Computed values

hydroxylated α-Al2O3(0001), with 15.3 bridging OH per nm², band of the skeletal bend at Al bonded to six O (mixed with the Hf-O stretch of O bonded to two Al and Hf; Al-O stretch of O bonded to two Al and Hf; one mode per cell) at the reacting site after the step O-H* + HfCl4 → O-HfCl3* + HCl, 1.4 nm² cell; rev-vdW-DF2 (remark: such values missed their lab check in r2SCAN+rVV10; the product may have lower forms); ν̃_harm: 738 cm-1
Si(001)-2×1 with adsorbed H on all spectator sites, band of the Si-H stretch of SiH bonded to Ge and two Si (one mode per cell) at the reacting site after the step SiH4(g) → SiH3* + H* (at the two atoms of one dimer (bare Si and bare Ge)), lateral cell size 2.4 nm²; PBEsol (remark: the product may have lower forms); ν̃_harm: 2094 cm-1
β-Si<sub>3</sub>N<sub>4</sub>, C<sub>Si</sub>-Al<sub>Si</sub> associate, charge 0, C1 symmetry, local vibrational mode: the 2nd highest of 3; RPBE at r²SCAN's lattice; ν<sub>harm</sub>: 1226 cm-1
amorphous SiO<sub>2</sub> slab bearing 4.1 OH per square nanometer of surface, band of the O-H stretch of OH bonded to Si (2 modes per cell) at the reacting site before the step O-H* + Si(nPr)(OMe)3 → O-Si(nPr)(OMe)2* + MeOH, lateral cell size 1.5 nm²; rev-vdW-DF2 (remark: such values missed their lab check in r2SCAN+rVV10; one small patch, and a learned potential made the glass); intensity-weighted mean harmonic frequency: 3717 cm-1
β-Ga<sub>2</sub>O<sub>3</sub> in C2/m, H<sub>i</sub>-H<sub>i</sub> associate, charge 0, Cs symmetry, local vibrational mode: the 3rd highest of 4, mainly a rattling of the whole H2 molecule; r²SCAN (remark: the structure may be metastable in r2SCAN); ν<sub>harm</sub>: 956 cm-1
H-covered Ge(001)-2×1, with its top layer of Si, loss peak (mostly the Si-H stretch of SiH2 bonded to two Ge; the lower in wavenumber of 2 such) in the infrared difference spectrum (after less before, reacting groups only, field normal to the surface, 20 cm-1 line width) of the step H* + H* → H2(g) (with both atoms from the first of two neighbouring top atoms that aren't dimerised (SiH-H and SiH-H); each site atom also has an outer H), lateral cell size 2.6 nm²; r²SCAN+rVV10 (remark: the product may have lower forms); ν̃_harm: 2150 cm-1
AlN(10-10), with one NH2 on each top Al and one H on each top N, band of the scissor of NH2 bonded to Al (6 modes per cell) at the reacting site before the step N-H* + MoO2Cl2 → N-MoO2Cl* + HCl, 0.9 nm² cell; r²SCAN+rVV10; intensity-weighted mean harmonic frequency: 1557 cm-1; harmonic wavenumber with deuterium substituted for hydrogen: 1151 cm-1
baddeleyite-type HfO<sub>2</sub>, O<sub>i</sub>-Si<sub>Hf</sub> associate, charge -2, at a 3-fold site of O, C1 symmetry, local vibrational mode: the 2nd highest of 3; r²SCAN (remark: its lab check passed, but had no case like this); ν<sub>harm</sub>: 901 cm-1; harmonic wavenumber for ²⁸Si → ³⁰Si isotopic substitution at the Si atom of the defect: 892 cm-1
2H-MoS2 in P63/mmc, interstitial H next to interstitial H, 2H polytype, at the measured lattice, charge 0, Ci symmetry, local vibrational mode: the 3rd highest of 4, mainly a rattling of the whole H2 molecule; RPBE; ν<sub>harm</sub>: 633 cm-1
gaseous CHBr2⁺, singlet, cation of: dibromomethyl radical; ωB97X-D3(BJ); harmonic normal-mode frequency no. 1 of 6 counted from the lowest: 221 cm-1; harmonic normal-mode frequency no. 2 of 6 counted from the lowest: 704 cm-1; harmonic normal-mode frequency no. 3 of 6 counted from the lowest: 850 cm-1; harmonic normal-mode frequency no. 4 of 6 counted from the lowest: 950 cm-1; harmonic normal-mode frequency no. 5 of 6 counted from the lowest: 1287 cm-1; harmonic normal-mode frequency no. 6 of 6 counted from the lowest: 3192 cm-1
m-ZrO<sub>2</sub>, H<sub>i</sub>-Ta<sub>Zr</sub> associate, charge 0, C1 symmetry, local vibrational mode: the 3rd highest of 3; HSE06 at r²SCAN's lattice; ν<sub>harm</sub>: 1013 cm-1
hydroxylated MgO(111), with 13.1 bridging OH per nm², band of the Si-O stretch of O bonded to three Mg and Si (one mode per cell) at the reacting site after the step O-H* + SiMe3(NMe2) → O-SiMe3* + HNMe2, lateral cell size 0.9 nm²; r²SCAN+rVV10 (remark: such values missed their lab check in r2SCAN+rVV10; the product may have lower forms); ν̃_harm: 972 cm-1; harmonic wavenumber with deuterium substituted for hydrogen: 945 cm-1
gaseous FeI2, name: iron diiodide; ωB97X-D3(BJ); harmonic normal-mode frequency no. 1 of 4 counted from the lowest: 53 cm-1; harmonic normal-mode frequency no. 2 of 4 counted from the lowest: 55 cm-1; harmonic normal-mode frequency no. 3 of 4 counted from the lowest: 160 cm-1; harmonic normal-mode frequency no. 4 of 4 counted from the lowest: 365 cm-1
gaseous IrHF, name: fluorohydridoiridium; ωB97X-D3(BJ) (remark: a ground state's spin is unsure); harmonic normal-mode frequency no. 1 of 3 counted from the lowest: 510 cm-1; harmonic normal-mode frequency no. 2 of 3 counted from the lowest: 657 cm-1; harmonic normal-mode frequency no. 3 of 3 counted from the lowest: 2404 cm-1
ZnGaInO<sub>4</sub> in P2/m, H<sub>i</sub>-Al<sub>Ga</sub> associate, Ga and Zn ordered in rows, charge +1, C1 but nearly Cs symmetry, local vibrational mode: the highest of 4, mainly a stretch of O-H; HSE06 at r²SCAN's lattice; ν<sub>harm</sub>: 3746 cm-1
gaseous MgBr(OH)⁺, doublet, cation of: bromo(hydroxo)magnesium; ωB97X-D3(BJ); harmonic normal-mode frequency no. 1 of 6 counted from the lowest: 186 cm-1; harmonic normal-mode frequency no. 2 of 6 counted from the lowest: 232 cm-1; harmonic normal-mode frequency no. 3 of 6 counted from the lowest: 341 cm-1; harmonic normal-mode frequency no. 4 of 6 counted from the lowest: 481 cm-1; harmonic normal-mode frequency no. 5 of 6 counted from the lowest: 689 cm-1; harmonic normal-mode frequency no. 6 of 6 counted from the lowest: 3898 cm-1
4H-SiC, complex formed by the H interstitial and a vanadium atom occupying a Si lattice site, 4H polytype, charge 0, Cs symmetry, local vibrational mode: the 3rd highest of 3, in a phonon gap; PBEsol at r²SCAN's lattice (remark: its lab check passed, but had no case like this); ν<sub>harm</sub>: 643 cm-1
gaseous RhH2F⁺, quartet, rearranged, cation of: fluorodihydridorhodium; ωB97X-D3(BJ) (remark: a ground state's spin is unsure); harmonic normal-mode frequency no. 1 of 6 counted from the lowest: 182 cm-1; harmonic normal-mode frequency no. 2 of 6 counted from the lowest: 359 cm-1; harmonic normal-mode frequency no. 3 of 6 counted from the lowest: 691 cm-1; harmonic normal-mode frequency no. 4 of 6 counted from the lowest: 751 cm-1; harmonic normal-mode frequency no. 5 of 6 counted from the lowest: 1146 cm-1; harmonic normal-mode frequency no. 6 of 6 counted from the lowest: 3799 cm-1
zincblende SiGe, C<sub>i</sub> defect, an ordered alloy, charge -1, Cs symmetry, local vibrational mode: the 2nd highest of 3, mainly a stretch of Ge-C; PBEsol at r²SCAN's lattice; harmonic vibrational frequency (64-site supercell, single k-point): 698 cm-1
AlAs, H<sub>i</sub>-O<sub>As</sub> associate, charge 0, Cs symmetry, local vibrational mode: the 6th highest of 10 found about its light atoms, mostly of atoms other than the defect's H and O, in a phonon gap; r²SCAN (remark: its lab check passed, but had no case like this; further local modes may be missing); ν<sub>harm</sub>: 302 cm-1
gaseous Cd(OH), name: hydroxocadmium; ωB97X-D3(BJ); harmonic normal-mode frequency no. 1 of 3 counted from the lowest: 494 cm-1; harmonic normal-mode frequency no. 2 of 3 counted from the lowest: 715 cm-1; harmonic normal-mode frequency no. 3 of 3 counted from the lowest: 3867 cm-1
hexagonal BN, H<sub>i</sub>-C<sub>N</sub> associate, at the measured lattice, charge 0, C3v symmetry, local vibrational mode: the only one, mainly a stretch of C-H; RPBE; ν<sub>harm</sub>: 2928 cm-1
bare Ru(0001), band of the Al-Cl stretch of Cl bonded to Al and Ru (one mode per cell) at the reacting site after the step AlCl3 → AlCl2* + Cl*, 1.0 nm² cell; PBEsol (remark: such values missed their lab check in r2SCAN+rVV10; the product may have lower forms); ν̃_harm: 336 cm-1
GaN, F<sub>N</sub>-B<sub>Ga</sub> associate, charge +2, Cs symmetry, local vibrational mode: the 5th highest of 9, mostly of atoms other than the defect's B and F, in a phonon gap; r²SCAN (remark: its lab check passed, but had no case like this); ν<sub>harm</sub>: 490 cm-1; harmonic vibrational frequency with one ¹⁴N atom 1.53 Å from the defect's B replaced by ¹⁵N: 482 cm-1